Simulation summary

SevenNet-0 (machine-learned potential) run on O₂Zr [Pnma, orthorhombic], (010) facet, slab thickness = 3.4 Å finished: E_surf = 0.77 J m⁻² [measured: O2Zr (monoclinic, P21/c): mean surface energy = 2.9 J/m² (surface enthalpy, hydrated surface, averaged over facets, calorimetry on nanoparticles)]
SCAN run on ZrCoBi [F-43m], (110) surface, 6.6 Å film (remark: doubtful: it includes the strain energy of another functional's geometry) finished: E_surf = 1.70 J m⁻²
DFT (PBE) run on PbSi [P6₃mc, hexagonal], (10-10) facet, slab thickness = 11.5 Å finished: work function φ = 4.46 eV
DFT (r2SCAN) run on CuPt-ordered InP₀.₅As₀.₅, (11-20) facet, slab thickness = 10.6 Å finished: ionisation energy = 5.23 eV
rev-vdW-DF2 run on InN₃ScY, film, in (010) orientation,, thickness ≈ 7 Å, indices referred to the ordered cell finished: ionisation energy = 4.17 eV
DFT (r2SCAN) run on Cu₅Pt [Cmmm, orthorhombic], (010) facet, slab thickness = 16.1 Å finished: work function φ = 4.54 eV
MACE-MPA-0+D3(BJ) (machine-learned potential) run on Zn4Sn2SiGeO12 [R3] finished: arithmetic mean of the Voigt and Reuss shear moduli = 92.91 GPa, VRH Young's modulus = 241.7 GPa, elastic constant C11 = 359.8 GPa, elastic constant C12 = 158.4 GPa, elastic constant C13 = 127.9 GPa, elastic constant C33 = 288.7 GPa
DFT (PBE) run on ordered SnGe₀.₅Si₁.₅N₄ [Imm2, orthorhombic] finished: a-axis length = 5.894 Å, cell parameter along the b axis = 5.948 Å, cell parameter along the c axis = 8.325 Å
DFT (PBE) run on B6N3AsP2 [P31m] finished: calculated band gap = 0.47 eV
DFT (PBE) run on GeSe, atomically thin sheet finished: ionisation energy = 4.52 eV
PBE+D3(BJ) run on Sb₂Te₃ [R-3m, rhombohedral], atomically thin sheet, 1 monolayer finished: conduction-band effective mass = 0.10 mₑ
hybrid DFT (HSE06) run on Ca2NH [P-3m1], (11-20) surface, 5.3 Å film finished: calculated band gap = 1.22 eV
PET-MAD-S 1.6 (machine-learned potential) run on ordered PdSi₀.₅Ge₀.₅ [Pmc2₁, orthorhombic] finished: aggregate shear-wave velocity V_S = 2.608 km s⁻¹, Debye temperature from elastic constants = 348.4 K
vdW-DF run on YNbSe4 [P2/m] finished: N(E) within ~0.2 eV of E_F = 0.173 states/eV per atom
SevenNet-l3i5+D3(BJ) (machine-learned potential) run on Bi₂Li₉Sb [Immm, orthorhombic] finished: aggregate shear-wave velocity V_S = 1.925 km s⁻¹, Debye temperature from elastic constants = 247.9 K
MACE-MPA-0 (machine-learned potential) run on MnFeGe4 [I422] (remark: without LO-TO splitting) finished: highest Γ-point phonon frequency = 201 cm^-1